Simulation summary

According to PBEsol+U, tetragonal Ca4 Fe1 O5 (#87) has a net spin moment of 0.40 μ_B/atom.

At the r²SCAN level, a neutral vanadium vacancy defect (Va_V) (next to 13 V and 1 Zn) in tetragonal V8 Zn1 (#139) (27-atom cell, Zn-rich) shows a defect formation enthalpy ΔHf of 2.74 eV.

According to OFR2, Co6BSi2 (P-62m) has a density of states within about 0.4 eV of the Fermi energy of 0.945 states/eV per atom, a spin polarisation near the Fermi level of -51.50 % and a largest single-site spin moment (m_max) of 1.075 μ_B.

According to MACE-MPA-0+D3(BJ) (machine-learned potential), tetragonal As1 Na5 O4 Te1 (#129) has an atomic volume of 19.7 Å³/atom.

At the HISS level, vanadium substituting for Zr in a sheet of S2 Zr1 (25% V) (remark: doubtful: the k-mesh, or the interpolation on it, may be too coarse) shows an E_vac − EF of 7.33 eV.

At the HSE06 level, I substituting for S (I_S) in zincblende CdS (1 in 16) shows a calculated widest DOS gap near the Fermi level EF of 1.959 eV and a calculated HOMO-LUMO gap of 0.000 eV. Experiment gives undoped CdS (sphalerite, F-43m) a band gap of 2.4 eV.

According to HSE06, monoclinic C3 Hf2 Mo2(001) surface (#12) (5.2 Å film) has an E_vac − EF of 4.17 eV.

According to HSE06, tetragonal Ag3 Si1 Te4(100) surface (#121) (15.4 Å film) has a density of states within about 0.2 eV of the Fermi energy of 0.298 states/eV per atom.